Calculated properties

antipolar orthorhombic (Pbca) ZrO2 where Sc occupies 6.25% of the cation sites and the O sublattice has 1.56% compensating and 3.12% uncompensated vacancies, fully relaxed, single Zr30Sc2O61 SQS by HSE06 on r2SCAN+rVV10 geometries (remark: not checked against measurements) -> HOMO energy relative to the polar Pca2_1 phase, anion-aligned -0.01 eV, anion-aligned conduction band edge, with the polar Pca21 phase's conduction band edge as zero -0.13 eV
cation–anion co-doped tetragonal ZrO2 (P42/nmc) with Gd on 12.5% of cation sites and F on 6.25% of anion sites, fully relaxed, single Zr28Gd4O60F4 SQS by HSE06 on r2SCAN+rVV10 geometries (remark: not checked against measurements; 4f levels left out) -> HOMO energy relative to the polar Pca2_1 phase, anion-aligned -0.09 eV, anion-aligned conduction band edge, with the polar Pca21 phase's conduction band edge as zero 0.12 eV
monoclinic (P21/c) ZrO2 with Se on 6.25% of the anion sites, Zr32O60Se4 cell at its equilibrium lattice parameters by HSE06 on r2SCAN+rVV10 geometries (remark: not checked against measurements) -> HOMO energy relative to the polar Pca2_1 phase, anion-aligned 0.59 eV, anion-aligned conduction band edge, with the polar Pca21 phase's conduction band edge as zero 0.07 eV
monoclinic (P21/c) HfO2 with S on 3.12% of the anion sites, Hf32O62S2 cell at its equilibrium lattice parameters by HSE06 on r2SCAN+rVV10 geometries (remark: not checked against measurements) -> HOMO energy relative to the polar Pca2_1 phase, anion-aligned -0.05 eV, anion-aligned conduction band edge, with the polar Pca21 phase's conduction band edge as zero -0.10 eV
Al-Mo co-doped Pbcn HfO2 (6.25 cat.% Al, 3.12 cat.% Mo), fully relaxed, single Hf29Al2MoO64 SQS by HSE06 on r2SCAN+rVV10 geometries (remark: not checked against measurements) -> HOMO energy relative to the polar Pca2_1 phase, anion-aligned -0.28 eV, anion-aligned conduction band edge, with the polar Pca21 phase's conduction band edge as zero 0.00 eV
non-polar orthorhombic (Pbcn) ZrO2 with S on 6.25% of the anion sites, Zr32O60S4 cell at its equilibrium lattice parameters by HSE06 on r2SCAN+rVV10 geometries (remark: not checked against measurements) -> HOMO energy relative to the polar Pca2_1 phase, anion-aligned -0.45 eV, anion-aligned conduction band edge, with the polar Pca21 phase's conduction band edge as zero 0.27 eV
La,H-codoped monoclinic HfO2 (P21/c) with La on 6.25% of cation sites and H on 3.12% of anion sites, fully relaxed, single Hf30La2O62H2 SQS by HSE06 on r2SCAN+rVV10 geometries (remark: not checked against measurements) -> HOMO energy relative to the polar Pca2_1 phase, anion-aligned -0.02 eV, anion-aligned conduction band edge, with the polar Pca21 phase's conduction band edge as zero -0.04 eV
La/Ce co-doped Hf0.5Zr0.5O2 (6.25/3.12 cat.%, antipolar o-phase, Pbca) with 1.56% of its O sites vacant for charge balance, fully relaxed, single Zr15Hf14La2CeO63 SQS by HSE06 on r2SCAN+rVV10 geometries (remark: not checked against measurements) -> HOMO energy relative to the polar Pca2_1 phase, anion-aligned -0.08 eV, anion-aligned conduction band edge, with the polar Pca21 phase's conduction band edge as zero -0.02 eV